Computed values

tetragonal Ni<sub>3</sub>Cu (1 1 2) in I4/mmm | RPBE | adsorption energy of H by RPBE -0.43 eV | adsorption energy of CH3 by RPBE 0.80 eV | adsorption energy of H less that of CH3 by RPBE -1.23 eV
Ca4AuZn3 in P4/mmm | RPBE (remark: relaxed again to a volume 8% larger than its try's) | adsorption energy of H by RPBE -0.39 eV | adsorption energy of NH2 by RPBE -0.84 eV | adsorption energy of H less that of NH2 by RPBE 0.45 eV
cubic CoPd<sub>3</sub> (1 1 1) in Pm-3m | RPBE | adsorption energy of H by RPBE -0.29 eV | adsorption energy of OH by RPBE 0.38 eV | adsorption energy of H less that of OH by RPBE -0.66 eV
orthorhombic Ca<sub>2</sub>ZnBi<sub>2</sub> (0 1 0) in Cmc2<sub>1</sub> | RPBE (remark: relaxed again to a volume 9% larger than its try's) | adsorption energy of H by RPBE 0.01 eV
monoclinic La<sub>2</sub>IrO<sub>6</sub> (1 0 -2) in P2<sub>1</sub>/c | RPBE | adsorption energy of H by RPBE -1.23 eV | adsorption energy of CH3 by RPBE 0.05 eV | adsorption energy of H less that of CH3 by RPBE -1.28 eV
monoclinic In<sub>3</sub>AsTe<sub>3</sub> (0 1 0) in Cm | RPBE (remark: relaxed again to a volume 12% larger than its try's) | adsorption energy of H by RPBE 0.53 eV
Pd2AuH2 in I4/mmm, (103) surface | RPBE | adsorption energy of H by RPBE 0.05 eV
CrMnB3 in Cmcm, (010) surface | RPBE | adsorption energy of H by RPBE -0.02 eV | adsorption energy of OH by RPBE -0.08 eV | adsorption energy of H less that of OH by RPBE 0.06 eV
orthorhombic CeCuGe<sub>2</sub> (1 3 1) in Cmcm | RPBE | adsorption energy of H by RPBE 0.14 eV | adsorption energy of S by RPBE -1.44 eV | adsorption energy of H less that of S by RPBE 1.58 eV
tetragonal Fe<sub>7</sub>GaAl<sub>4</sub> (1 1 0) in P4/mmm, slab: large | RPBE | adsorption energy of H by RPBE -0.55 eV | adsorption energy of CH3 by RPBE 0.72 eV | adsorption energy of H less that of CH3 by RPBE -1.26 eV
K2Cu5Te5 in Cmcm, (023) surface | RPBE (remark: relaxed again to a volume 9% larger than its try's) | adsorption energy of H by RPBE 0.31 eV | adsorption energy of OOH by RPBE 3.763 eV | adsorption energy of H less that of OOH by RPBE -3.45 eV
HfSiAs in P4/nmm, (001) surface, slab: large | RPBE | adsorption energy of H by RPBE -0.225 eV | adsorption energy of CO by RPBE -0.35 eV | adsorption energy of H less that of CO by RPBE 0.13 eV
Ta2Mo in I4/mmm | RPBE | adsorption energy of H by RPBE -0.77 eV | adsorption energy of OH by RPBE -1.349 eV | adsorption energy of H less that of OH by RPBE 0.58 eV
tetragonal Sr<sub>3</sub>Hg<sub>2</sub> in P4/mbm | RPBE (remark: relaxed again to a volume 9% larger than its try's) | adsorption energy of H by RPBE -0.46 eV | adsorption energy of OOH by RPBE 1.45 eV | adsorption energy of H less that of OOH by RPBE -1.91 eV
rhombohedral AgAu (01-12) in R-3m | RPBE | adsorption energy of H by RPBE 0.23 eV | adsorption energy of CO by RPBE 0.00 eV | adsorption energy of H less that of CO by RPBE 0.23 eV
tetragonal FeCo<sub>4</sub>Ni<sub>4</sub> (3 0 1) in I4/mmm | RPBE | adsorption energy of H by RPBE -0.41 eV | adsorption energy of O by RPBE -0.11 eV | adsorption energy of H less that of O by RPBE -0.30 eV
HfZr2O in Pnna | RPBE | adsorption energy of H by RPBE -1.087 eV
monoclinic LaP<sub>2</sub> (0 1 0) in Cc | RPBE | adsorption energy of H by RPBE -0.05 eV
Au2Bi in Fd-3m, (111) surface | RPBE | adsorption energy of H by RPBE 0.14 eV | adsorption energy of O by RPBE 1.43 eV | adsorption energy of H less that of O by RPBE -1.29 eV
cubic LaYMg<sub>4</sub> (1 1 1) in F-43m | RPBE | adsorption energy of H by RPBE -0.51 eV
LiNi6Si4 in P-6m2, (20-21) surface | RPBE | adsorption energy of H by RPBE -0.57 eV | adsorption energy of OH by RPBE -0.69 eV | adsorption energy of H less that of OH by RPBE 0.12 eV
monoclinic Mg<sub>3</sub>SeS<sub>2</sub> (0 1 0) in Cc | RPBE | adsorption energy of H by RPBE 1.92 eV
zinc-blende MgSe (1 1 0) | RPBE | adsorption energy of H by RPBE 1.92 eV
ErRhSn in P-62m, (11-21) surface | RPBE | adsorption energy of H by RPBE -0.368 eV | adsorption energy of CO by RPBE -1.47 eV | adsorption energy of H less that of CO by RPBE 1.11 eV
tetragonal LiSc<sub>4</sub>Pt<sub>3</sub> (1 0 0) in I4/mmm | RPBE | adsorption energy of H by RPBE -1.12 eV | adsorption energy of S by RPBE -3.75 eV | adsorption energy of H less that of S by RPBE 2.62 eV
monoclinic LiSr<sub>2</sub>MgSn<sub>2</sub> (0 1 1) in P2<sub>1</sub>/c | RPBE | adsorption energy of H by RPBE -0.35 eV | adsorption energy of S by RPBE -2.10 eV | adsorption energy of H less that of S by RPBE 1.75 eV
monoclinic Sc<sub>3</sub>IrC<sub>4</sub> (0 1 0) in C2/m, slab: large | RPBE | adsorption energy of H by RPBE -0.19 eV | adsorption energy of N by RPBE -0.73 eV | adsorption energy of H less that of N by RPBE 0.54 eV
tetragonal La<sub>4</sub>InTe<sub>3</sub> (0 0 1) in I4/mmm | RPBE | adsorption energy of H by RPBE -0.18 eV | adsorption energy of OH by RPBE -1.35 eV | adsorption energy of H less that of OH by RPBE 1.17 eV
NiAs-type CuSn (11-22) | RPBE | adsorption energy of H by RPBE 0.26 eV
WC-type WN (0001) | RPBE | adsorption energy of H by RPBE -0.407 eV
wurtzite MgTe | RPBE | adsorption energy of H by RPBE 1.70 eV
Pt (1 1 1) | RPBE | adsorption energy of H by RPBE -0.33 eV | adsorption energy of S by RPBE -1.51 eV | adsorption energy of H less that of S by RPBE 1.18 eV